Computed values

* Y2O3 glass, reaction Y-O + HF → Y-F + H-O of one molecule with one Y-O bond, at one 3.91 Å bond picked for a low transition state, with the attacked Y bonded to 5 O, and the leaving O to 3 Y at angles of 81°, 89° and 136° to the bond, before the molecule comes: r2SCAN+rVV10 (remark: a learned potential made the glass) Bader atomic charge Q of the attacked yttrium centre 2.15 e, atoms-in-molecules (AIM) net charge of the leaving oxygen -1.44 e
* GaN(0001), with OH on three in four of the top Ga atoms and H2O on the rest, after adsorbing 3.8 HCl per nm², 1.05 nm² cell: r2SCAN+rVV10 (remark: a rebuilt layer, which a real surface needn't reach; the polar slab has an unscreened field; the starting surface has a lower form) total number of ruptured back bonds in the cell 3
* bixbyite In2O3, Zn_In, C2-symmetric In site, charge -1, no free-carrier scattering: r2SCAN + T-matrix and Boltzmann transport (remark: this method missed its lab check on dopants that give free carriers; the defect's scattering is probably a little low) phononic thermal conductivity at room temperature with 1 × 10¹⁷ defects per cubic centimeter 13.4 W/m-K, 300 K lattice thermal conductivity at a defect density of 1E18 cm-3 13.4 W/m-K, κ_ph (T = 300 K, n_def = 1 × 10¹⁹ cm⁻³) 13.4 W/m-K, κ_ph (T = 300 K, N_def = 1 × 10²⁰ cm⁻³) 12.8 W/m-K, lattice part of the thermal conductivity at room temperature with 1 × 10²¹ defects per cm³ 9.97 W/m-K
* Y2Si2O7 glass, reaction Y-O + HF → Y-F + H-O of one molecule with one Y-O bond, at one 2.22 Å bond picked as typical, with the attacked Y bonded to 7 O, and the leaving O to 1 Si and 2 Y at angles of 100° and 131° to the bond, in the product: r2SCAN+rVV10 (remark: a learned potential made the glass; other bonds change too; the molecule falls apart with no barrier; the attacked bond doesn't fully break) Bader atomic charge Q of the attacked yttrium centre 2.31 e, atoms-in-molecules (AIM) net charge of the leaving oxygen -1.48 e, net Bader charge on the reacting molecule's F -0.80 e, transferred-H Bader charge 0.64 e